According to PBE0, HgBe4S5 [I-4m2] has a calculated Eg (direct) of 3.856 eV.